Simulation summary

compound  symmetry  case  theory  calculated min. direct gap [eV]
ZrSnO4  P21/c  -  DSH  5.331
Al5NP3As  R3m  on the lattice of Ga5NP3As  HSE06  0.730